Calculated properties

bare Ir(111), ordered monolayer of the alkyne C10H18 (R-C≡CH → RCC* + ½ H2, R = octyl), 4.49 molecules per nm², 2 per cell; BEEF-vdW on rev-vdW-DF2 geometries (remark: this kind of calculation missed its lab check; such changes were mostly too negative); change in work function on coating -1.76 eV
gaseous La(CF3)2, name: bis(trifluoromethyl)lanthanum; binary-encounter-Bethe (BEB) theory on G0W0 levels//ωB97X-D3(BJ) (remark: not checked against measurements); total electron-impact ionization cross section at 8 eV 0.673 Å²; total electron-impact ionization cross section at 10 eV 1.26 Å²; total electron-impact ionization cross section at 12 eV 1.91 Å²; total electron-impact ionization cross section at 15 eV 2.84 Å²; total electron-impact ionization cross section at 20 eV 5.15 Å²; total electron-impact ionization cross section at 30 eV 9.46 Å²
diffusion of the pair of substitutional Si and a vacancy on Ta sites in bulk WC-type TaN; GGA-PBEsol (remark: not checked against measurements; not relaxed in its magnetic state); migration barrier 3.64 eV
amorphous Al₂O₃ on an amorphous InGaZn₄O₇ substrate, O atom (bonded to 1 Ga at 1.82 Å, 1 Zn at 1.87 Å and 1 In at 2.11 Å; 3.9 Å from the defect's centre; 4.3 Å into the amorphous InGaZn4O7 from the interface) at C on O's site with added H (charge -1; 1.6 Å into the amorphous InGaZn4O7 from the interface) in a stack; HSE06 hybrid DFT (remark: one small model of the interface); intrinsic-atomic-orbital (IAO) charge of O (ground state) -1.03 e
Al(Me-amd)I adsorbed on Al/Cu-terminated θ-CuAl2(101), Me-amd: N,N'-dimethylacetamidinate; r²SCAN+rVV10//rev-vdW-DF2 (remark: the same calculation in rev-vdW-DF2 missed its lab check); formation energy (against Al(s), CH4(g), NH3(g), HI(g) and H2(g)) 1.30 eV
reaction CH₂C(O)CHC(CH₂)O* + O* → CH₂C(O)CHC(CH)O* + OH* on the Rh(100) surface; r²SCAN+rVV10//rev-vdW-DF2 (remark: the same calculation in rev-vdW-DF2 missed its lab check); activation barrier from the separately adsorbed reactants 1.37 eV
Rh(Me-amd)(CO)₂ + SiH₂Cl₂ → Rh(Me-amd)(SiH₂Cl)Cl(CO)₂ oxidative addition in the gas phase, Me-amd: N,N'-dimethylacetamidinate; transition-state theory with Eckart tunneling on PW6B95-D3(BJ)//ωB97X-D3(BJ) (remark: the same calculation in ωB97M-V missed its lab check on rates; a lower saddle may exist; may be far slower at low pressure); log10 of the rate constant in cm³ molecule⁻¹ s⁻¹ (100 °C, high-pressure limit) -26.7; log10 of the rate constant in cm³ molecule⁻¹ s⁻¹ (200 °C, high-pressure limit) -24.3; log10 of the rate constant in cm³ molecule⁻¹ s⁻¹ (300 °C, high-pressure limit) -22.8; log10 of the rate constant in cm³ molecule⁻¹ s⁻¹ (400 °C, high-pressure limit) -21.7
monoclinic HfO₂(010) film contacted on both sides by Pt(111), O atom (bonded to 3 Hf at 2.02 to 2.22 Å; 2.6 Å from the defect's centre; 3.7 Å into the monoclinic HfO2(010) from the electrode's outer plane) at interstitial O (1.9 Å into the monoclinic HfO2(010) from the electrode's outer plane) in a stack; r²SCAN ΔSCF (remark: atoms' shifts narrowly missed their lab check; one small model of the interface; the shift's zero is unsure by a few tenths of an eV); core-level O 1s binding-energy shift (relative to the mean line 3 to 5.5 Å from the metal in the monoclinic HfO2(010) without the defect) -0.56 eV
MgZnSe₂ (P4̄m2), oxygen interstitial, chemically ordered alloy, elemental reservoirs (Δμi = 0 for all species); r²SCAN+rVV10 with HSE06 band edges (remark: a lower state may be missing; not checked against measurements); formation energy with Fermi level in mid gap -0.81 eV; most stable charge with Fermi level in mid gap 0.00 e
In-Ga-O in the amorphous phase (In:Ga at. ratio 1:2), O atom (bonded to 1 In and 3 Ga at 1.90 to 2.54 Å), defect-free, melt-quenched sample 6; r²SCAN with semicore states (remark: such values missed their lab check; a learned potential made the glass); quadrupole coupling C_Q of ¹⁷O 2.85 MHz
bare amorphous InGaZnO4, band of the Al-C stretch of CH3 bonded to Al (one mode per cell) at the reacting site before the step AlMe2* → AlMe* + Me* (earlier: AlMe3 monomer dissociates at its bond to Me), 1.2 nm² cell; r²SCAN+rVV10 (remark: one small patch, and a learned potential made the glass); mean length of the stretching bonds 1.998 Å; Cartesian force constant between the bond's two atoms (along the bond) 9.4 eV/Å²; share of the named motion in the band 77 %
cobalt monosilicide (P2₁3), iodine interstitial, I kicks out one Si and occupies its site, I2 partial pressure of 1 bar, neglecting compound formation; r2SCAN meta-GGA (remark: not checked against measurements; the small cell strains the interstitial, raising its energy); log10 of the solubility in I atoms per host atom (100 °C) -171.3; log10 of the solubility in I atoms per host atom (400 °C) -97.2; log10 of the solubility in I atoms per host atom (800 °C) -62.7
β-Si₃N₄(0001) with surface group densities of 6.0 nm⁻² for NH₂ and 6.0 nm⁻² for NH, etch step (*N)2(*NH)ZrF + HF(g) + H2O(g) → (*N)2ZrF2···*NH2 + H2O(g) (HF adding across the Zr-N back bond (to *NH), with H2O as the proton's relay; Zr in place of the reacting Si atom; the site also has a dative bond to *NH), in-plane cell area of 1.50 nm²; transition-state theory on rev-vdW-DF2//r²SCAN+rVV10 (remark: r2SCAN+rVV10 missed its lab check on barriers; a proton is already shared or passed in the adsorbed state); log10 of the rate constant of crossing the barrier in s⁻¹ (from the adsorbed state, 25 °C) 1.9; log10 of the rate constant of crossing the barrier in s⁻¹ (from the adsorbed state, 250 °C) 6.3; log10 of the rate constant of crossing the barrier in s⁻¹ (from the adsorbed state, 600 °C) 8.6
one In atom on free-standing pristine monolayer h-BN, at 2% biaxial tension; rev-vdW-DF2 on r²SCAN+rVV10 geometries (remark: not checked against measurements); barrier to pass through the sheet from where it lands 8.89 eV
Ga-Zn-O in the amorphous phase (Ga:Zn at. ratio 5:1), O atom (bonded to 3 Ga; 2.91 Å from the defect) at interstitial H (charge -1; as a hydroxyl; nearest metals Ga at 2.4 Å, Ga at 2.5 Å, Ga at 2.8 Å, Ga at 3.0 Å and Ga at 3.2 Å); HSE06 on r²SCAN geometries (remark: such values missed their lab check; a learned potential made the glass; metals trap two of the electrons; includes a lasting rearrangement of the glass); quadrupole coupling C_Q of ¹⁷O 5.56 MHz
amorphous In-Ga-Zn oxide (In:Ga:Zn = 2:1:1), Zn atom (bonded to 5 O; to 4 O without the defect; 3.00 Å from the defect) at an O vacancy with one H 3.4 Å away (charge -1; as H on metal; the missing O was bonded to 3 In and 1 Zn; the metals nearest to the vacant site are Ga at 1.6 Å, In at 1.7 Å, In at 2.4 Å, Zn at 3.0 Å and In at 3.6 Å); HSE06 on r²SCAN geometries (remark: such values missed their lab check; a learned potential made the glass; metals trap two of the electrons, and in HSE06 such forms are almost never as stable as charge +1); quadrupole coupling C_Q of ⁶⁷Zn -10.2 MHz
polar orthorhombic (Pca21) Hf0.5Zr0.5O2 with Gd on 12.5% of the cation sites and compensating vacancies on 3.12% of the O sites, (111) film at +2% biaxial strain, one quasi-random Hf14Zr14Gd4O62 cell, uniform polarization reversal with oxygen crossing the cation planes, through Pbcm; HSE06 on r²SCAN+rVV10 geometries (remark: the polar phase is strongly distorted; 4f levels left out); computed band gap (at the transition state) 4.84 eV
S_O near the a-HfO₂/monolayer WS₂ interface, 3-coordinated site (all Hf) in amorphous HfO₂, 3.0 Å away from interface 1; HSE06+D3(BJ) (remark: one site in one model; a metastable level; includes a wider rearrangement of the stack; not converged with the cell's size; this method missed its lab check; includes rebonding); mass-weighted displacement ΔQ between the charge states (+4/+3) 27.5 amu^½ Å
supported Zn_2 cluster on bare InP(110), lowest-energy geometry found, no chemical reaction with the support; GGA-PBEsol (remark: the same calculation in r2SCAN+rVV10 missed its lab check); energy per atom relative to the bulk metal 0.62 eV; binding energy per atom against free atoms (positive if bound) 0.97 eV
clean β-Ga₂O₃(010) surface, surface Ga atom (bonded to 5 O, and to O of the adsorbate; 1.6 Å below the adsorbate-free surface's top heavy atom) beside intact adsorbed acetic acid, θ = 0.73 nm⁻²; r²SCAN+rVV10 (remark: the surface is metastable, as it has a lower form; at best metastable, as a reacted form is lower; a bond of the surface opens); shortest bond length Ga-O 1.89 Å; longest bond length Ga-O 2.13 Å; bond length Ga-O (to the adsorbate) 2.27 Å
P_Si near the HfO₂/Si(001) interface, d = 3.1 Å into Si, interface 1: upper Si(001)/HfO₂; HSE06 hybrid DFT (remark: one site in one model; shallow levels aren't counted); stable charge across the gap of Si 1 e
gas-phase dissociative electron attachment e⁻ + PtMe3(NH2) → PtMe3⁻ + NH2; B2GP-PLYP-D3(BJ)//ωB97X-D3(BJ) (remark: not checked against measurements); thermochemical threshold energy at 0 K 0.67 eV
NH₂NH on the (321) surface of molybdenum precovered with 5.4 iodine atoms per nm², A = 1.11 nm²; rev-vdW-DF2 (remark: the layer rearranges into a higher form than its reference, and a lower one may exist); shortest bond from adsorbate N to surface Mo 2.15 Å; N-H bond length within the adsorbate 1.03 Å; N-N bond length within the adsorbate 1.45 Å
clean Ru(0001), band of the symmetric Ru-O stretch of O bonded to C and two Ru (mixed with the skeletal bend at Ru bonded to O and 9 Ru; one mode per cell) at the reacting site after the step OMe* → H2C=O* + H* (earlier: OMe is adsorbed alone), simulation cell of 1.0 nm²; r²SCAN+rVV10 (remark: such values missed their lab check in r2SCAN+rVV10; the product may have lower forms); harmonic wavenumber 426 cm-1; harmonic wavenumber with D in place of H 423 cm-1
OH-terminated anatase TiO₂(001) with 4.7 terminal OH groups per nm², reaction OH* + H2S → SH* + H2O (surface group's replacement), surface supercell of 1.28 nm²; transition-state theory on HSE06-D3(BJ)//r²SCAN+rVV10 (remark: not checked against measurements; the products lie above the transition state); log10 of the rate constant of crossing the barrier in s⁻¹ (from the adsorbed state, 300 °C) 4.7; log10 of the rate constant of crossing the barrier in s⁻¹ (from the adsorbed state, 400 °C) 5.8
antipolar orthorhombic (Pbca) HfO2 with Sc on 6.25% of the cation sites and P on 6.25% of the cation sites, stress-free, one quasi-random Hf28Sc2P2O64 cell; DFT-LDA (remark: not checked against measurements); energy relative to the polar Pca21 phase 13.7 meV per formula unit
Ni(tmeda)Cl₂ + O → Ni(CH₃N(CH₂)CH₂CH₂N(CH₃)CH₃)Cl₂ + OH (gas-phase abstraction), tmeda: tetramethylethylenediamine; PW6B95-D3(BJ)//ωB97X-D3(BJ) (remark: the same calculation in ωB97M-V missed its lab check on transition metals' reaction enthalpies; spin-contaminated); reaction enthalpy at 298 K -91.0 kJ/mol
4H-carborundum, silicon-site magnesium complexed with silicon-site scandium, 4H polytype, charge +1, spin 2, on the hexagonal site of Si and the quasi-cubic site of Si, about Cs symmetry, nucleus: Mg with 4 C at 2.09 to 2.15 Å, part of the defect, 5.08 Å from the atom with the most spin; DD-PBE0 on HSE06 geometries (remark: the ground state is unsure); quadrupole coupling eQVzz/h of ²⁵Mg -0.91 MHz; net spin on the atom (in its Voronoi cell) 0.151 electrons
one adsorbed ruthenium atom at a step with a triangular microfacet (B type) on the (111) surface of palladium; transition-state theory on RPBE with PBEsol's prefactor (remark: the same calculation in r2SCAN+rVV10 missed its lab check on barriers; the adatom is metastable, as it's lower once it enters or rearranges the surface; the slab's magnetism may be an artefact); rate per path of hopping along the step's foot (25 °C) 19000 s⁻¹; rate per path of hopping along the step's foot (100 °C) 800000 s⁻¹; rate per path of hopping along the step's foot (250 °C) 5.8e+07 s⁻¹; rate per path of hopping along the step's foot (400 °C) 6.2e+08 s⁻¹
gas-phase oxidative addition IrCp + HI → IrHCpI; ωB97M-V//ωB97X-D3(BJ) (remark: this method missed its lab check on transition metals' reaction enthalpies; strong spin-orbit coupling is left out); reaction enthalpy at 298 K -368.2 kJ/mol; Gibbs energy of reaction at 100 °C and 1 bar -305.2 kJ/mol; Gibbs energy of reaction at 200 °C and 1 bar -287.9 kJ/mol; Gibbs energy of reaction at 300 °C and 1 bar -270.6 kJ/mol; Gibbs energy of reaction at 400 °C and 1 bar -253.4 kJ/mol
amorphous In-Ga-Zn oxide (In:Ga:Zn = 2:1:3), In atom (bonded to 5 O; 2.18 Å from the defect) at an O vacancy (charge 0; the missing O was bonded to 2 In and 1 Zn; nearest metals Zn at 1.3 Å, In at 2.1 Å, In at 2.2 Å, Ga at 2.9 Å and Ga at 3.0 Å); HSE06 on r²SCAN geometries (remark: such values missed their lab check, which had only other elements; a learned potential made the glass); quadrupole coupling C_Q of ¹¹⁵In -271 MHz
diffusion of the interstitial H along the Σ5 (210)[001] symmetric tilt grain boundary in rock-salt TiN; GGA-PBEsol (remark: not checked against measurements); segregation energy from the same defect in bulk TiN (negative if bound) -2.53 eV